Computed values

Q: What does r2SCAN+rVV10 give for CsTcO4 (cesium technetium oxide) [Pbcn, orthorhombic]?
A: The magnetic moment is 0.00 Bohr magnetons per atom.

Task: estimate the DFT (r2SCAN) result for ordered MgSe0.5S0.5 [Pnma, orthorhombic].
Answer: bulk modulus B 46 GPa

Q: What does rev-vdW-DF2 give for Zr2TeI2 [P-62c]?
A: The formation energy per atom is -0.92 eV/atom.

Task: estimate the DD-r2SCANH with spin-orbit coupling result for Li2MoO4 [Fd-3m].
Answer: lowest direct band-to-band transition energy minus band gap in DD-r2SCANH 0.05 eV

Q: What does DFT (r2SCAN) give for CoNiPt2 [P4/mmm]?
A: The highest magnetic moment on any atom is 2.19 Bohr magnetons, the magnetisation μ0M is 0.82 T, the magnitude of the spin polarization at the Fermi level is 68 % and the min(E_non-FM) − EFM is 34 meV per magnetic atom.

Q: What does DFT (r2SCAN) give for AuHf2P3O12 [R-3c, rhombohedral]?
A: The calculated density is 5.41 g/cm^3, the formation energy with respect to competing phases is 59 meV/atom and the cohesive energy Ec is 6.03 eV/atom.

Task: estimate the DFT (r2SCAN) result for a (010)-oriented surface of W4BeB4 (tungsten beryllium boride) [Cmcm, orthorhombic].
Answer: surface energy γ 2.24 J/m^2

Q: What does DFT (r2SCAN) give for Ca5Sc2O8 (calcium scandium oxide) [C2/m, monoclinic]?
A: The calculated density is 3.38 g/cm^3, the formation energy with respect to competing phases is 39 meV/atom and the cohesive energy Ec is 6.15 eV/atom.

Q: What does DFT (r2SCAN) give for the Li-Ta-Ga compound Li2TaGa [P4mm, tetragonal]?
A: The formation energy per atom is 0.01 eV/atom.

Q: What does r2SCAN+rVV10 give for La3Bi2Se (lanthanum bismuth selenide) [P-3m1, trigonal]?
A: The calculated density is 7.55 g/cm^3, the formation energy with respect to competing phases is 16 meV/atom, the cohesive energy Ec is 5.03 eV/atom and the total DOS at the Fermi energy is 0.36 per eV per atom.

Task: estimate the DFT (r2SCAN) result for a (211)-oriented surface of Co-Ta-Al compound Co2TaAl [P4/mmm, tetragonal].
Answer: surface energy γ 2.70 J/m^2

Task: estimate the hybrid DFT (HSE06) result for Ga2GeTe [I-42d, tetragonal].
Answer: computed smallest direct gap 1.13 eV and computed band gap including spin-orbit coupling 0.94 eV

Q: What does DFT (r2SCAN) give for the Mg-Pd-In compound MgPd2In [I4/mmm, tetragonal]?
A: The calculated density is 8.80 g/cm^3, the formation energy with respect to competing phases is -11 meV/atom, the cohesive energy Ec is 3.78 eV/atom and the total DOS at the Fermi energy is 0.34 per eV per atom.

Task: estimate the hybrid DFT (HSE06) result for SrPbPt2O6 (strontium lead platinum oxide) [P2_1/m, monoclinic].
Answer: computed band gap Eg 2.88 eV

Q: What does DFT (r2SCAN) give for LiAlSi2As4 [Pmn21]?
A: The bulk modulus B is 63 GPa.

Q: What does hybrid DFT (HSE06) give for KSbF5 [P1]?
A: The computed band gap Eg is 4.73 eV.